r2SCAN-D4/SMD//B3LYP-D4 run on the aqueous cleavage of the Si-N bond of SiF3-NHSiH3 (a cluster model of silicon nitride) by acetic acid, 3 further explicit waters, etchant at 1 mol/L, associative path (remark: this method missed its lab check; in ωB97M-V/SMD it lies below a neighboring minimum, so is no barrier from that side) finished: ΔG‡(TS2, H transfer) measured from the separated reactants at 25 °C = 3.3 kJ/mol, free energy of the H-transfer transition state TS3 relative to the isolated reactants at 25 °C = 4.4 kJ/mol
HSE06 on r2SCAN geometries run on amorphous InGaZnO4 (cooled at 3 K/ps), O atom (neighbours Ga at 1.89 Å (which has 4 O), In at 2.09 Å (6 O), Zn at 2.18 Å (3 O), In at 2.18 Å (6 O); 2.99 Å from the defect) at interstitial H (charge -1; as H on metal; nearest metals Zn at 1.5 Å, Ga at 2.5 Å, Ga at 2.7 Å, In at 2.9 Å and Ga at 3.0 Å) (remark: such values missed their lab check; a learned potential made the glass; usually not the lowest form at this charge; includes a lasting rearrangement of the glass) finished: ¹⁷O QCC (C_Q) = 3.81 MHz, asymmetry ηQ of the quadrupole coupling tensor = 0.50
B3LYP-D4/C-PCM with no outer waters run on [Cu(C2H3N)(H2O)3]⁺ cation in water, distorted tetrahedral, singlet, ligand bound by 1 N; ligand, in any protonation state: acetonitrile finished: Cu–N(ligand) distance = 1.887 angstrom, shortest copper–water bond length = 2.180 angstrom, longest Cu–O(H2O) bond = 2.187 angstrom
HISS run on interstitial F in amorphous Ga-Zn oxide (Ga:Zn = 5:1), at a site where it rests at charge -1 as a fluoride ion, with F bonded to Ga at 1.95 Å, Zn at 2.02 Å, Fermi level at the conduction band minimum, against ½F2 (remark: a learned potential made the glass; not checked against measurements; one site in one model) finished: formation energy of the defect in the -1 charge state = -4.42 eV
PBEsol ΔSCF on r2SCAN geometries run on wurtzite ZnO (P63mc), Na on Zn's site next to a vacancy of O, charge -1, atom: O with 3 Zn at 1.92 to 1.93 Å and 1 Na at 2.17 Å, 2.2 Å from the defect (remark: such values missed their lab check) finished: O 1s core-level shift relative to the perfect crystal = -1.06 eV
HSE06 (relaxed in HSE06) run on interstitial H in amorphous In-Zn oxide (In:Zn = 1:1), 162-atom sample no. 4, Fermi level at the conduction band minimum, against ½H2 (remark: a learned potential made the glass; not checked against measurements; includes a lasting rearrangement of the glass) finished: formation energy of a hydroxyl with two nearby trapped electrons at the most stable site in charge state -1 = -0.11 eV
ωB97M(2)//PBE0-D3(BJ) run on gas-phase reaction B(OtBu)3 + H2S → B(OtBu)2(SH) + tBuOH (remark: not checked against measurements) finished: reaction enthalpy ΔHr at T = 298 K = 67.3 kJ/mol
r²SCAN run on Zr impurity at the Σ9 (221)[1-10] symmetric tilt grain boundary in face-centered cubic Cu, substitutional at a Cu site 2.2 Å from the GB plane, one solute per 0.77 nm² (remark: this method missed its lab check) finished: segregation energy relative to a substitutional site in bulk Cu (negative = favorable segregation) = -0.25 eV
r2SCAN+rVV10 run on amorphous Si3N4, surface groups: 4.3 NH2/nm² + 4.3 NH/nm², reaction N-H* + Ru(EtCp)(dmpd) → N-Ru(dmpd)* + EtCpH (Ru(EtCp)(dmpd) = (2,4-dimethylpentadienyl)(ethylcyclopentadienyl)ruthenium) at a full inhibitor layer of butanal (bound by butanal → C4H8O*; 0.9 per nm²), cell footprint 1.16 nm² (remark: not checked against measurements; crowded by its periodic images; its edge-sharing tetrahedra may be unusually reactive; one patch of a glass that a learned potential made; the slab has a lower form) finished: activation energy from the adsorbed state = 2.08 eV
LAK on r2SCAN geometries run on a-InGaZnO (In:Ga:Zn = 4:1:1), Zn atom (bonded to 4 O; 3.59 Å from the defect) at an O vacancy holding one H (charge -1; as H on metal; the missing O was bonded to 4 In; nearest metals Ga at 1.7 Å, In at 1.7 Å, In at 1.8 Å, In at 3.2 Å and Zn at 3.6 Å) (remark: such values missed their lab check; a learned potential made the glass; it may ionize in a larger cell; metals trap two of the electrons, and in HSE06 such forms are almost never as stable as charge +1) finished: C_Q(⁶⁷Zn) = -36.4 MHz
r2SCAN+rVV10 run on single Ir adatom on the Ir_0.75In_0.25 surface alloy on Ir(111) (alloyed in the top layer only) (remark: the added element's arrangement is assumed) finished: ΔEex (exchange with a surface atom) = -2.070 eV
r2SCAN-D4/SMD//B3LYP-D4 with no outer waters run on aqueous conversion of [YF(OH)(H2O)6]⁺ (dodecahedral, singlet) to [YF(OH)(H2O)5]⁺ (capped octahedral, singlet), atom balance closed with H2O(liq) (remark: not checked against measurements) finished: standard Gibbs energy change (ΔG°, 25 °C) = 1.8 kJ/mol
HISS run on C vacancy with 4 N in place of 4 Si beside it near the interface of SiO2 on the polar faces of 4H-SiC, 4H-SiC(0001) Si-face/SiO2, interface no. 1, 3.8 Å on the semiconductor side (remark: one site in one model; includes a wider rearrangement of the stack; the same calculation in HSE06 missed its lab check) finished: trap energy ET − EV for the +4/+3 transition, with EV of 4H-SiC = 0.20 eV, trap energy ET − EV for the +3/+2 transition, with EV of 4H-SiC = 0.44 eV, trap energy ET − EV for the +2/+1 transition, with EV of 4H-SiC = 1.03 eV, trap energy ET − EV for the +1/0 transition, with EV of 4H-SiC = 2.30 eV, trap energy ET − EV for the 0/-1 transition, with EV of 4H-SiC = 3.02 eV
r2SCAN+rVV10 run on alpha-GeTe (#160), B interstitial defect (B_{i}) (remark: this charge state isn't settled) finished: r_min(B–Ge), charge state q = +3 = 2.07 angstrom, r_min(B–Te), charge state q = 0 = 2.12 angstrom, r_min(B–Ge), charge state q = -2 = 2.11 angstrom, r_min(B–Ge), charge state q = -3 = 2.08 angstrom
PBEsol on r2SCAN+rVV10 geometries run on a shorted capacitor of tetragonal (P4mm) BaTiO3 (001) between SrO-ended SrVO3(001) electrodes, 17 cation planes thick, ending in TiO2, cubic perovskite SrVO3 strained to fit the film, abrupt single-domain model (remark: not checked against measurements; sensitive to spin; carriers spilled into the film in r2SCAN+rVV10, so barriers and fields reflect a pinned band edge, not the interface) finished: out-of-plane electric field in the film (negative when opposite to the polarization) = -1.7 MV/cm
DD-RSH-CAM run on diamond-cubic Ge (Fd-3m), Ga on Ge's site (remark: this method missed its lab check) finished: most positive stable charge = 0.00 e, lowest stable charge state q = -1 e
PBE0-D3(BJ)/SMD//B3LYP-D4 run on breaking of the Si-O bond in Si(OCH3)2(CH2CH2CH3)-OCH3 with OH⁻ as the aqueous etching species, plus 3 explicit H2O, etchant conc. 1 M, proceeding associatively (remark: this method missed its lab check; the change with temperature is unreliable) finished: log10 of the Eyring rate constant per bond (s⁻¹) at 80 °C and 1 M etchant = -1.6
rev-vdW-DF2 run on H2O2 adsorbed on the Mo(110)(2×1)-O surface with O in threefold hollows at 1/2 ML, 0.89 intact molecules per nm² (remark: at best metastable, as a reacted form is lower in r2SCAN+rVV10) finished: min. d(O–Mo), adsorbate O to surface Mo = 2.30 angstrom
transition-state theory on HSE06-D3(BJ)//r2SCAN+rVV10 run on non-crystalline SiO2 with 4.1 surface OH groups per square nanometer, tris(acetylacetonato)ruthenium adsorbed on a full inhibitor layer of acetic acid (bound by AcOH + OH* → C2H3O2* + H2O; 3.4 per nm²), supercell area 1.45 nm², p_gas = 10 Pa (remark: not checked against measurements; crowded by its periodic images; one patch of a glass that a learned potential made; the slab has a lower form; with estimated vibrations) finished: log10 θeq of the intact molecule at 250 °C, neglecting reactions = -4.2
HSE06 on r2SCAN geometries run on amorphous In-Ga-Zn oxide (In:Ga:Zn = 2:3:1), In atom (bonded to 6 O; 3.74 Å from the defect) at an O vacancy holding one H (charge -1; as H on metal; the missing O was bonded to 1 In and 2 Ga; nearest metals Ga at 1.6 Å, Ga at 2.2 Å, In at 2.5 Å, Ga at 2.7 Å and Ga at 3.5 Å) (remark: such values missed their lab check, which had only other elements; a learned potential made the glass; it may ionize in a larger cell; metals trap two of the electrons, and in HSE06 such forms are almost never as stable as charge +1) finished: C_Q(¹¹⁵In) = 318 MHz
r²SCAN run on HfO2 (P21/c), baddeleyite structure, axes a < b < c, β = 100°, in uniaxial strain normal to (001), lateral lattice held finished: interatomic distance of the most elongated Hf-O neighbor pair at 0% strain in tension = 2.239 angstrom, interatomic distance of the most elongated Hf-O neighbor pair at 1.2% strain in tension = 2.262 angstrom, interatomic distance of the most elongated Hf-O neighbor pair at 3% strain in tension = 2.302 angstrom, interatomic distance of the most elongated Hf-O neighbor pair at 4.5% strain in tension = 2.347 angstrom, interatomic distance of the most elongated Hf-O neighbor pair at 6% strain in tension = 2.398 angstrom, interatomic distance of the most elongated Hf-O neighbor pair at 6.8% strain in tension = 2.450 angstrom
B2GP-PLYP-D3(BJ)//ωB97X-D3(BJ) run on ion-pair production in the gas phase (e + MoO2ClBr → MoO2Cl⁺ + Br⁻ + e) (remark: not checked against measurements) finished: reaction threshold energy from thermochemistry at 0 K = 9.63 eV
rev-vdW-DF2 run on Ta_Zr in free-standing monolayer 1T-ZrSe2 (remark: not checked against measurements) finished: formation energy when neutral (from bcc Ta and hcp Zr) = 2.04 eV
PBEsol at r2SCAN's lattice run on alpha-Al2O3 (R-3c), C on O's site next to interstitial H, charge +1, C1 symmetry finished: d(C–H) at the defect = 1.095 angstrom
r2SCAN+rVV10 run on cubic rocksalt (B1) Al0.67Sc0.33N doped with germanium on 12.5% of the cation sites, charge-balanced by vacancies on 4.17% of the cation sites, no applied stress, one SQS realization with cell contents Al24Sc16Ge6N48 (remark: this method missed its lab check) finished: total energy difference with respect to the wurtzite phase = 127.0 meV per formula unit
transition-state theory on ωB97M-V//r2SCAN+rVV10 run on non-crystalline TiO2 with 4.1 surface OH groups per square nanometer, reaction [C5H13O2Si]* + Ru(tmm)(CO)3 → [C5H13O2Si]Ru(tmm)(CO)2* + CO (Ru(tmm)(CO)3 = tricarbonyl(trimethylenemethane)ruthenium) at a full inhibitor layer of trimethoxy(propyl)silane (bound by Si(nPr)(OMe)3 + H* → SiC5H13O2* + CH4O; 2.0 per nm²), supercell area 1.46 nm², p_gas = 10 Pa (remark: not checked against measurements; one patch of a glass that a learned potential made; with estimated vibrations) finished: Ea for desorption of the gaseous product (Arrhenius, 250 °C) = 0.20 eV, log10 of the rate coefficient for desorption of the gaseous product in s⁻¹ at 250 °C = 12.4
ωB97X-D3(BJ) run on gaseous TaCl2(NH2), name: amidodichlorotantalum (remark: a ground state's spin is unsure) finished: zero-point vibrational energy (ZPVE) = 0.726 eV, lowest vibrational frequency in the harmonic approximation = 83 1/cm, highest harmonic vibrational frequency = 3646 1/cm
RPBE on rescaled r2SCAN geometries run on Mo3Si (Pm-3n), free-standing 0.67 nm thick (100) film, 5 atomic layers, both faces Mo/Si-terminated (remark: not checked against measurements) finished: E − E_bulk per atom (0 K, μ of excess atoms set to that of diamond-cubic Si) = 0.594 eV/atom, surface energy per nominal area at 0 K (excess atoms referenced to diamond-cubic Si) = 2.16 J m-2
PBEsol (partly with r2SCAN force constants) + T-matrix and Boltzmann transport run on cubic diamond (C), F substitutional (FC), neutral charge state, 1 unpaired electron, defect concentration 1 × 10²⁰ cm⁻³, T = 300 K, RTA (remark: the same calculation in r2SCAN missed its lab check; leaves out scattering by the defect's spin or reorientation; from a small supercell, whose images affect the defect strongly) finished: frequency up to which the spectral thermal conductivity integrates to 50% of κ_lat = 5.2 THz, phonon mean free path at 50% cumulative thermal conductivity = 1700 nm
ωB97X-D3(BJ) run on gaseous SiI(OMe)2⁺, singlet, cation of: iododimethoxosilicon finished: internuclear separation R(Si–I) = 2.309 angstrom, central atom–ligand distance d(Si–O) = 1.567 angstrom, smallest I–Si–O bond angle = 119 °, ∠(I–Si–O)_max = 123 °, θ_O-Si-O = 118 °
HSE06 on r2SCAN geometries run on amorphous oxide of Ga and Zn in the atomic ratio 1:2, O vacancy holding one H (charge 0; as H on metal; the missing O was bonded to 1 Ga and 2 Zn; nearest metals Zn at 1.4 Å, Zn at 2.0 Å, Ga at 2.6 Å, Ga at 3.2 Å and Zn at 3.5 Å) (remark: not checked against measurements; a learned potential made the glass; this form is never the stable one in HSE06) finished: root-mean-square width of the entire electron spin resonance spectrum arising from indium, gallium and hydrogen hyperfine interactions = 58.7 mT, rms width of the whole ESR spectrum from In, Ga and H hyperfine coupling with the dominant nucleus omitted = 0.6 mT, normalized participation ratio of the spin density (~160-atom cell) = 0.043
r2SCAN molecular dynamics run on (100)-oriented Si0.5Ge0.5 (2×1 surface reconstruction, termination of 1 Cl/dimer atom), recoil ejection of GeCl from the surface, kick along the outward normal to the group GeCl as a whole, which has 2 Ge-Ge and 1 Ge-Si bonds to the surface and whose Ge lies 2.05 Å below the highest atom, 1.22 nm² cell at 0 K (remark: not checked against measurements; the threshold for a recoil of one of its atoms alone could be quite different) finished: recoil ejection threshold = 6.81 eV, threshold recoil energy normalized to the frozen-atom removal energy = 1.34